Computed values

DFT (PBEsol) run on ZrTa3C4 (zirconium tantalum carbide) (C2/m), W substitutional on Ta (WTa) (site 1 of 2), W doping level: 8.33% finished: density of states within about 0.4 eV of the Fermi level = 0.306 states/eV per atom